First-principles data

Experiment gives unstrained SbNbO4 (stibiocolumbite, Pna21) a refractive index of 2.3977 (at 589 nm, least principal value, natural mineral, may contain Ta). SbNbO4 (Pna21) (-1% biaxial strain in the (001) plane) was studied in GGA-PBEsol, where its lowest zone-centre optic mode frequency (negative when imaginary) equals 51.03 1/cm, its average electronic part of the relative permittivity equals 6.495 and its n_avg (long-wavelength limit, mean over directions) equals 2.548.
tetragonal AlIn₂YN₄ (No. 139) (8 GPa) was studied in MACE-MPA-0+D3(BJ) (machine-learned potential), where its lowest zone-centre optic mode frequency (negative when imaginary) equals -308.1 1/cm.
cubic GaAl₃N₄ (No. 221) (+1.5% isotropic strain within the (001) plane) was studied in GGA-PBEsol, where its lowest zone-centre optic mode frequency (negative when imaginary) equals 208.4 1/cm, its average electronic part of the relative permittivity equals 5.886 and its n_avg (long-wavelength limit, mean over directions) equals 2.426.
Within GGA-PBE, CuAu-ordered Ga2PAs (P-4m2) (+1% biaxial strain in the (001) plane, other dimensions held) is found to have a lowest zone-centre optic mode frequency (negative when imaginary) of 90.37 1/cm.
Within revPBE+D3(BJ), wurtzite BN is found to have a lowest zone-centre optic mode frequency (negative when imaginary) of 479.9 1/cm.
Within r²SCAN, rhombohedral Rh₂O₃ (No. 167) is found to have a lowest zone-centre optic mode frequency (negative when imaginary) of 200.0 1/cm.
orthorhombic VTaN₂ (No. 25) was studied in PET-OMAD-S (machine-learned potential), where its lowest zone-centre optic mode frequency (negative when imaginary) equals 231.8 1/cm.
Within PET-OMat-S (machine-learned potential), RuMn3S8 (R-3) is found to have a lowest zone-centre optic mode frequency (negative when imaginary) of 176.9 1/cm.
NiAs-type PtSb (+2% (112̄0) biaxial strain, out-of-plane dimension fixed) was studied in PET-OMAD-S (machine-learned potential), where its lowest zone-centre optic mode frequency (negative when imaginary) equals 42.56 1/cm.
Within GGA-PBE, orthorhombic Al₄Sb₃As (No. 38) (-0.8% isotropic strain within the (001) plane) is found to have a lowest zone-centre optic mode frequency (negative when imaginary) of 49.18 1/cm.
tetragonal CuW (No. 129) was studied in GGA-PBEsol, where its lowest zone-centre optic mode frequency (negative when imaginary) equals 83.10 1/cm.
Within GGA-PBEsol, cubic Hg₃CdSe₄ (No. 215) (-0.5% isotropic strain within the (001) plane) is found to have a lowest zone-centre optic mode frequency (negative when imaginary) of 15.80 1/cm.
rhombohedral ZnHg₇Se₃Te₅ (No. 160) was studied in Stillinger-Weber (force field), where its lowest zone-centre optic mode frequency (negative when imaginary) equals 14.84 1/cm.
trigonal Cd₄Mg₂S₅Se (No. 156) was studied in PET-OMat-S (machine-learned potential), where its lowest zone-centre optic mode frequency (negative when imaginary) equals 27.94 1/cm.
cubic PtZrSi (No. 216) was studied in r²SCAN, where its lowest zone-centre optic mode frequency (negative when imaginary) equals 209.6 1/cm.
Within MACE-MPA-0 (machine-learned potential), rhombohedral InScN₂ (No. 166) (-4.5% [0001] uniaxial strain) is found to have a lowest zone-centre optic mode frequency (negative when imaginary) of 113.5 1/cm.
rhombohedral Ga₃InSb₄ (No. 160) (2 GPa) was studied in GGA-PBE, where its lowest zone-centre optic mode frequency (negative when imaginary) equals 27.90 1/cm.
cubic Si₃N₄ (No. 220) (cell parameters taken from Ge₃N₄) was studied in MACE-MPA-0 (machine-learned potential), where its lowest zone-centre optic mode frequency (negative when imaginary) equals 259.5 1/cm.
Within MACE-MPA-0 (machine-learned potential), γ-Mg₂SiO₄ (+1.8% shear, axes [001] and [110]) is found to have a lowest zone-centre optic mode frequency (negative when imaginary) of 190.3 1/cm.
Within SevenNet-l3i5 (machine-learned potential), trigonal ZrSrI₂ (No. 164) is found to have a lowest zone-centre optic mode frequency (negative when imaginary) of 68.70 1/cm.
Within MACE-MPA-0 (machine-learned potential), rhombohedral InAuO₂ (No. 166) (cell parameters taken from AgInO₂) is found to have a lowest zone-centre optic mode frequency (negative when imaginary) of 83.98 1/cm.
trigonal ZnCdSSe (No. 156) (+2.4% isotropic strain within the (0001) plane) was studied in Stillinger-Weber (force field), where its lowest zone-centre optic mode frequency (negative when imaginary) equals 88.46 1/cm.
Within r2SCAN+rVV10, PbSiC2 (P3m1) is found to have a lowest zone-centre optic mode frequency (negative when imaginary) of 141.9 1/cm.
Within GGA-PBE, GaAl3P2Sb2 (P-4m2) is found to have a lowest zone-centre optic mode frequency (negative when imaginary) of 50.09 1/cm.
cubic SnBaO₃ (-0.5% [111] uniaxial strain) was studied in rigid-ion Morse (force field), where its lowest zone-centre optic mode frequency (negative when imaginary) equals 140.1 1/cm.
calcite-type AlBO₃ (No. 167) was studied in GGA-PBEsol, where its lowest zone-centre optic mode frequency (negative when imaginary) equals 314.1 1/cm, its average electronic part of the relative permittivity equals 3.250, its n_avg (long-wavelength limit, mean over directions) equals 1.803 and its birefringence (ne − no) equals -0.082.
Within PET-OMAD-S (machine-learned potential), Ta2MoZn (Fm-3m) is found to have a lowest zone-centre optic mode frequency (negative when imaginary) of 103.8 1/cm.
Within AM05, tetragonal YLaN₂ (No. 123) (remark: doubtful: differences from other cells or methods may come from unequal k-meshes, smearings or other settings) is found to have a lowest zone-centre optic mode frequency (negative when imaginary) of -346.3 1/cm.
rock-salt TaC (Fm-3m) (+3% uniaxial strain along [001]) was studied in r²SCAN, where its lowest zone-centre optic mode frequency (negative when imaginary) equals 432.1 1/cm.
Within LDA, orthorhombic Hg₃CdS₃Se (No. 38) is found to have a lowest zone-centre optic mode frequency (negative when imaginary) of 21.94 1/cm.
Within PET-OMat-S (machine-learned potential), trigonal InScYN₃ (No. 156) is found to have a lowest zone-centre optic mode frequency (negative when imaginary) of 99.11 1/cm.
defect chalcopyrite Al₂ZnSe₄ was studied in r²SCAN, where its lowest zone-centre optic mode frequency (negative when imaginary) equals 85.28 1/cm.